Calculated properties

Experimentally, ZnSiAs2 (I-42d) has a thermal conductivity of 0.14 W/(cm K) (300 K) and a thermal conductivity of 14 W/(m K) (298 K). HSE06 predicts that chalcopyrite zinc silicon diarsenide (I-42d, no. 122) has a phonon thermal conductivity along a at room temperature from the BTE with HSE06 force constants of 21.24 W/m·K, a BTE-calculated LTC along the b axis at room temperature using HSE06 of 21.24 W/m·K, a lattice thermal cond. κ_latt ∥ c (T = 300 K, HSE06, Boltzmann eq.) of 20.70 W/m·K, a Λ50 at room temperature (phonon BTE, HSE06) of 271.6 nm, an average isotopically pure lattice thermal conductivity at room temperature (BTE, HSE06) of 21.85 W/m·K and a fraction of the scattering of heat-carrying phonons arising from four-phonon (4ph) processes in an HSE06 Boltzmann transport calculation at room temperature of 9.0 %.

HSE06 predicts that Na2CuFeO4 (P2/m, no. 10) (remark: without scattering by spins) has a phonon thermal conductivity along a at room temperature from the BTE with HSE06 force constants of 13.57 W/m·K, a BTE-calculated LTC along the b axis at room temperature using HSE06 of 14.85 W/m·K, a lattice thermal cond. κ_latt ∥ c (T = 300 K, HSE06, Boltzmann eq.) of 7.64 W/m·K, an average isotopically pure lattice thermal conductivity at room temperature (BTE, HSE06) of 11.83 W/m·K and a phonon thermal conductivity in the direction of highest conductivity at room temperature from HSE06 Boltzmann transport calculations of 14.85 W/m·K.